Computed values

r2SCAN meta-GGA run on 4H-silicon carbide, defect pair of a fluorine interstitial defect and a vacancy on the silicon sublattice, 4H polytype, charge -2, Cs symmetry, atom: the defect's F, with 1 C as neighbours finished: largest eigenvalue of the on-site force-constant matrix (all other atoms held fixed) = 30.1 eV/Å², on-site IFC (intermediate axis, other atoms fixed) = 4.18 eV/Å², lowest eigenvalue of the single-atom Hessian (all other atoms frozen) = 2.79 eV/Å²